First-principles data

DFT-r2SCAN predicts that Ca₃GaN₃ (P6₃/m) (at 600 K) has a 100 × F_cubic/F_harmonic at classical thermal displacements of 24, a four-phonon percentage of the total scattering rate of heat-carrying phonons of 7 and a 100 × κ_C/(κ_P + κ_C) of 10.
DFT-r2SCAN gives Na₂ZnS₂ (Ibam) (at 300 K) a 100 × F_cubic/F_harmonic at classical thermal displacements of 26, a four-phonon percentage of the total scattering rate of heat-carrying phonons of 20 and a 100 × κ_C/(κ_P + κ_C) of 19.
DFT-r2SCAN gives YAlWO₆ (P3̄1c) (at 600 K) a 100 × F_cubic/F_harmonic at classical thermal displacements of 20, a four-phonon percentage of the total scattering rate of heat-carrying phonons of 7 and a 100 × κ_C/(κ_P + κ_C) of 18.
DFT-r2SCAN predicts that Ruddlesden–Popper Ba₃Sn₂O₇ (at 300 K) has a 100 × F_cubic/F_harmonic at classical thermal displacements of 15, a four-phonon percentage of the total scattering rate of heat-carrying phonons of 9 and a 100 × κ_C/(κ_P + κ_C) of 5.
DFT-r2SCAN predicts that Ca₂CuCoN₂ (Pmmm) (at 600 K) has a 100 × F_cubic/F_harmonic at classical thermal displacements of 25, a four-phonon percentage of the total scattering rate of heat-carrying phonons of 19 and a 100 × κ_C/(κ_P + κ_C) of 4.
r²SCAN+rVV10 predicts that Cu₂BeSiTe₄ (I4̄2m) (at 600 K) has a 100 × F_cubic/F_harmonic at classical thermal displacements of 27, a four-phonon percentage of the total scattering rate of heat-carrying phonons of 25 and a 100 × κ_C/(κ_P + κ_C) of 2.
DFT-r2SCAN predicts that LaYS₃ (P2₁/m) (at 600 K) has a 100 × F_cubic/F_harmonic at classical thermal displacements of 23, a four-phonon percentage of the total scattering rate of heat-carrying phonons of 16 and a 100 × κ_C/(κ_P + κ_C) of 37.
r²SCAN+rVV10 predicts that As₂Se₃ (P1̄) (at 300 K) has a 100 × F_cubic/F_harmonic at classical thermal displacements of 17, a four-phonon percentage of the total scattering rate of heat-carrying phonons of 13 and a 100 × κ_C/(κ_P + κ_C) of 13.